Simulation summary

tetragonal Cu₄TiTe₄ in I-42m by r2SCAN+rVV10 => net magnetic moment 0.00 μB/atom
cubic La₃InC in Pm-3m by PBEsol => net magnetic moment 0.00 μB/atom
Y2HgO4 in Fd-3m by r2SCANh => net magnetic moment 0.00 μB/atom
tetragonal Er₅Ni₂In in I4/mcm by PBEsol (remark: 4f moments left out) => net magnetic moment 0.00 μB/atom
tetragonal CuBe₂GaTe₄ in I-4 by r2SCANh => net magnetic moment 0.00 μB/atom
rhombohedral Nb₃Mo₃AlSn in R3 by r2SCAN => net magnetic moment 0.00 μB/atom
Li2SiSe3 in Cmc21 by r2SCAN => net magnetic moment 0.00 μB/atom
tetragonal Ca₅Si₂Sb in I4/mcm by r2SCAN (remark: the magnetic order is undecided) => net magnetic moment 0.12 μB/atom
monoclinic Sc₃Au₄Al₇ in C2/m by r2SCAN => net magnetic moment 0.00 μB/atom
Li2SrNb2O7 in Cmcm by r2SCAN => net magnetic moment 0.00 μB/atom
orthorhombic C₂Cl₄F₂ in Pnma by r2SCAN+D4 => net magnetic moment 0.00 μB/atom
orthorhombic Co₃Ge₂ in Pmma by r2SCAN => net magnetic moment 0.53 μB/atom
hexagonal LiCuGe in P-6m2 by r2SCAN => net magnetic moment 0.00 μB/atom
monoclinic Sm₂Dy₃Ge₄ in P2₁/c by r2SCAN (remark: 4f moments left out) => net magnetic moment 0.00 μB/atom
Cd2SnGeP4 in I-4 by r2SCAN+rVV10 => net magnetic moment 0.00 μB/atom
tetragonal CuIn₂AsTe₂ in I-4m2 by r2SCAN+rVV10 => net magnetic moment 0.00 μB/atom
cubic LaPtBr in P2₁3 by r2SCAN => net magnetic moment 0.00 μB/atom
rocksalt SnSb by r2SCAN+rVV10 => net magnetic moment 0.00 μB/atom
InTa3O9 in P21/m by r2SCAN+rVV10 => net magnetic moment 0.00 μB/atom
orthorhombic KGaTe in Imma by HSE06 => net magnetic moment 0.00 μB/atom
rhombohedral La₂Ni₃Ge in R-3m by r2SCAN => net magnetic moment 0.00 μB/atom
tetragonal Er₄UC₄ in I4/m by r2SCAN (remark: 4f moments left out) => net magnetic moment 0.00 μB/atom
LaPd2Si in Pnma by r2SCAN => net magnetic moment 0.00 μB/atom
MgMnSiO4 in Imma by r2SCAN => net magnetic moment 0.00 μB/atom